DFT results

Formula, System, Method, Remark, "low-frequency dielectric constant for E ⊥ c, clamped cell", Clamped static relative permittivity along the c axis
wz-GaN with a cation-site Sc concentration of 41.7%, "zero pressure, one Ga₂₈Sc₂₀N₄₈ SQS", r2SCAN meta-GGA, not checked against measurements, 10.94, 13.78
wurtzite ZnO with Na on 16.7% of the cation sites and Al on 16.7% of the cation sites, "stress-free, one quasi-random Zn32Na8Al8O48 cell", DFT (PBEsol), "not checked against measurements; the gap is narrow, which makes responses unsure", 9.24, 10.04
wurtzite AlN with Zn on 33.3% of the cation sites and Ta on 16.7% of the cation sites, "stress-free, one quasi-random Al24Zn16Ta8N48 cell", HSE06 hybrid DFT, functionals disagree widely, 10.06, 14.37
Zn-Zr co-doped wurtzite AlN with 8.33% Zn and 8.33% Zr on the cation sites, "(0001) film, -2% biaxial strain, one Al₄₀Zn₄Zr₄N₄₈ SQS", DFT (PBEsol), not checked against measurements, 9.17, 11.93
"layer-ordered wurtzite AlN with B on 16.7% of cation sites, all in every second (0001) cation layer", "relaxed lattice, Al₄₀B₈N₄₈ simulation cell", HSE06 hybrid DFT, -, 8.73, 9.46
wz-AlN with a cation-site Lu concentration of 8.33%, "(0001) film, +3% biaxial strain, one Al₄₄Lu₄N₄₈ SQS", DFT (PBEsol), not checked against measurements, 9.28, 11.74
wz-GaN with a cation-site Sb concentration of 33.3%, "zero pressure, one Ga₃₂Sb₁₆N₄₈ SQS", r²SCAN+rVV10, not checked against measurements, 18.16, 28.28
wz-Ga₀.₇₅Sc₀.₂₅N with a cation-site In concentration of 16.7%, "zero pressure, one Ga₂₈Sc₁₂In₈N₄₈ SQS", DFT-LDA, not checked against measurements, 11.02, 13.09
Zn-Zr co-doped wurtzite GaN with 8.33% Zn and 8.33% Zr on the cation sites, "zero pressure, one Ga₄₀Zn₄Zr₄N₄₈ SQS", r2SCAN meta-GGA, not checked against measurements, 10.48, 13.07
Ca-Ti co-doped wurtzite AlN with 8.33% Ca and 8.33% Ti on the cation sites, "(0001) film, +2% biaxial strain, one Al₄₀Ca₄Ti₄N₄₈ SQS", DFT-LDA, not checked against measurements, 9.76, 12.61
wz-GaN with a cation-site Y concentration of 16.7%, "(0001) film, -2% biaxial strain, one Ga₄₀Y₈N₄₈ SQS", r²SCAN+rVV10, not checked against measurements, 10.31, 11.92
wz-Al₀.₇₅Sc₀.₂₅N with a cation-site Ga concentration of 8.33%, "zero pressure, one Al₃₂Sc₁₂Ga₄N₄₈ SQS", HSE06 hybrid DFT, -, 9.03, 11.84
wz-Al₀.₆₇Sc₀.₃₃N with a cation-site Ga concentration of 33.3%, "zero pressure, one Sc₁₆Al₁₆Ga₁₆N₄₈ SQS", DFT (PBEsol), -, 10.61, 13.71
Mg-Si co-doped wurtzite AlN with 16.7% Mg and 16.7% Si on the cation sites, "(0001) film, +3% biaxial strain, one Al₃₂Mg₈Si₈N₄₈ SQS", r2SCAN meta-GGA, not checked against measurements, 8.86, 9.98
wz-AlN with a cation-site Lu concentration of 16.7%, "(0001) film, +3% biaxial strain, one Al₄₀Lu₈N₄₈ SQS", DFT-LDA, not checked against measurements, 9.44, 12.65
wurtzite ZnO with Ca on 4.17% of the cation sites, "stress-free, one quasi-random Zn46Ca2O48 cell", DFT-LDA, not checked against measurements, 9.17, 10.00